Calculated properties

Ta₇S₁₂ (space group C2/m) | r2SCAN+rVV10 | N(E_F) including spin-orbit coupling: 0.37 per eV per atom | cohesive energy including spin-orbit coupling: 6.08 eV per atom
Y₄AlSb (space group F4̄3m) | r2SCAN | N(E_F) including spin-orbit coupling: 0.47 per eV per atom
HfCuGa (space group P6₃mc) | r2SCAN | N(E_F) including spin-orbit coupling: 0.19 per eV per atom
Pd₃Hg (space group I4/mmm) | r2SCAN | N(E_F) including spin-orbit coupling: 0.56 per eV per atom
Ti₃SnO (space group Cmcm) | r2SCAN | N(E_F) including spin-orbit coupling: 0.69 per eV per atom
CeIrSn (space group P6̄2m) | r2SCAN | N(E_F) including spin-orbit coupling: 0.80 per eV per atom
NbPtZn (space group Immm) | r2SCAN | N(E_F) including spin-orbit coupling: 0.35 per eV per atom | cohesive energy including spin-orbit coupling: 4.89 eV per atom
MgZr₂Ta (space group Pmmm) | r2SCAN | N(E_F) including spin-orbit coupling: 1.17 per eV per atom | cohesive energy including spin-orbit coupling: 5.00 eV per atom
TlFe3Te3 (space group P21/m) | r2SCAN | N(E_F) including spin-orbit coupling: 0.64 per eV per atom
Y₂CoSb (space group P2₁/m) | r2SCAN | N(E_F) including spin-orbit coupling: 0.58 per eV per atom
Yb₂MnH₆ (space group Fm3̄m) | r2SCAN | N(E_F) including spin-orbit coupling: 1.12 per eV per atom
Li5Au5Ge2 (space group R-3m) | r2SCAN | N(E_F) including spin-orbit coupling: 0.28 per eV per atom
BaIn₂Sn₃ (space group C2/m) | r2SCAN | N(E_F) including spin-orbit coupling: 0.42 per eV per atom
NdIrP (space group I4₁md) | r2SCAN | N(E_F) including spin-orbit coupling: 0.61 per eV per atom
CaLaNi₂Sb₂ (space group P6₃/mmc) | r2SCAN | N(E_F) including spin-orbit coupling: 0.46 per eV per atom
NbTeSe (space group R3m) | r2SCAN+rVV10 | N(E_F) including spin-orbit coupling: 0.41 per eV per atom
Ni4Rh3Ir2 (space group C2/m) | r2SCAN | N(E_F) including spin-orbit coupling: 1.15 per eV per atom | cohesive energy including spin-orbit coupling: 5.17 eV per atom
ScIr4Sn6 (space group I-42m) | r2SCAN | N(E_F) including spin-orbit coupling: 0.28 per eV per atom
BaAuGe (space group P6₃/mmc) | r2SCAN | N(E_F) including spin-orbit coupling: 0.77 per eV per atom
Ba₂AgAu₂ (space group Immm) | r2SCAN | N(E_F) including spin-orbit coupling: 0.60 per eV per atom
LaSn₂Se₄ (space group Cmcm) | r2SCAN+rVV10 | N(E_F) including spin-orbit coupling: 0.46 per eV per atom
Hf₂ZrP (space group Cmcm) | r2SCAN | N(E_F) including spin-orbit coupling: 0.61 per eV per atom | cohesive energy including spin-orbit coupling: 6.14 eV per atom
V₄Ir₅Ga (space group P4/mmm) | r2SCAN | N(E_F) including spin-orbit coupling: 0.65 per eV per atom
La₂PtIn (space group Cmcm) | r2SCAN | N(E_F) including spin-orbit coupling: 0.80 per eV per atom
Ta₃Mo₂Rh (space group Cmmm) | r2SCAN | N(E_F) including spin-orbit coupling: 0.37 per eV per atom
Fe₄Ir₂InSi (space group P4̄m2) | r2SCAN | N(E_F) including spin-orbit coupling: 0.59 per eV per atom
HfPd8Sb2 (space group Immm) | r2SCAN | N(E_F) including spin-orbit coupling: 0.33 per eV per atom
HfRhZn (space group Cmcm) | r2SCAN | N(E_F) including spin-orbit coupling: 0.43 per eV per atom | cohesive energy including spin-orbit coupling: 4.99 eV per atom
Y₅Ga₂Sb (space group I4/mcm) | r2SCAN | N(E_F) including spin-orbit coupling: 0.74 per eV per atom
TiWAs₄ (space group Cm) | r2SCAN | N(E_F) including spin-orbit coupling: 0.04 per eV per atom
Pd₃Au₂B (space group Immm) | r2SCAN | N(E_F) including spin-orbit coupling: 0.31 per eV per atom
Pd2PtZn (space group P4/mmm) | r2SCAN | N(E_F) including spin-orbit coupling: 1.00 per eV per atom